- Al5P4As in R3m: SevenNet-l3i5+D3(BJ) (machine-learned potential) lowest optical phonon at the zone centre (negative if imaginary) 60.01 cm⁻¹
- ScYN2 in P4/mmm: LDA lowest optical phonon at the zone centre (negative if imaginary) -141.6 cm⁻¹